DFT-r2SCAN run on In5Sb (indium antimonide) (Cmmm) finished: ε″ (interband, 3 eV) = 6.2, ε″ (interband, 5 eV) = 1.8
DFT-r2SCAN run on SrIrSi3 (strontium iridium silicide) (I4mm) finished: ε″ (interband, 0.5 eV) = 58, ε″ (interband, 0.75 eV) = 52, ε″ (interband, 1 eV) = 33, ε″ (interband, 1.25 eV) = 39, ε″ (interband, 1.5 eV) = 35, ε″ (interband, 2 eV) = 15